DFT results

Calculations on copper cyanide (P6mm, #183) (lattice parameters set to AuCN values) with r2SCAN yield a calculated E_g^dir of 1.886 eV.
Calculations on RbAg₃Te₂ (P3̄m1, #164) ((0001) biaxial strain, ε = -0.8%) with HSE06 yield a calculated E_g^dir of 2.676 eV.
Calculations on alpha-germanium(II) telluride (R3m, #160) ((0001) biaxial strain, ε = -0.5%) with BLYP yield a calculated E_g^dir of 0.884 eV.
Calculations on ordered Ga₀.₇₅Al₀.₂₅P (R3m, #160) (-1.6% strain applied along the [0001] axis) with HSE06 yield a calculated E_g^dir of 2.439 eV.
Calculations on K3RbMgAs2 (R3m) with HSE06 yield a calculated E_g^dir of 1.113 eV.
Calculations on MgAg₂SnTe₄ (I4̄, #82) with AM05 yield a calculated E_g^dir of 0.312 eV.
Calculations on wurtzite GaN (P63mc) (+2.25% shear strain between [11-20] and [1-100]) with HISS yield a calculated E_g^dir of 3.982 eV. Measurements on unstrained GaN (hexagonal, P63mc) find a band gap of 3.4 eV.
Calculations on InAl3AsSb3 (Cm) (at 1 GPa) with HSE06 yield a calculated E_g^dir of 1.044 eV.